Formula; Symmetry; Method; Remark; Result
LaScO₃; P6̄m2; PBEsol; -; "hole mass (harmonic mean over directions) 1.490 m_e; shear modulus (Hill average) 37.38 GPa; Young's modulus (Hill average) 101.3 GPa; elastic constant C11 157.1 GPa; elastic constant C12 103.9 GPa"
ZrSnBr₈; P2; rVV10; doubtful; hole mass (harmonic mean over directions) 1.198 m_e